Calculated properties

According to LDA, a (010) slab of NbTiO4 (Cmmm) (13.4 Å slab) has a mean distance to the nearest neighbour of 1.927 Å, a distance between the film's outermost nuclei of 12.68 Å and a shortest distance between two atoms of 1.810 Å.
At the PBEsol level, a (100) slab of PtTiGe2 (Pmn2_1) (3.7 Å slab) shows a mean distance to the nearest neighbour of 2.466 Å, a distance between the film's outermost nuclei of 2.029 Å and a shortest distance between two atoms of 2.441 Å.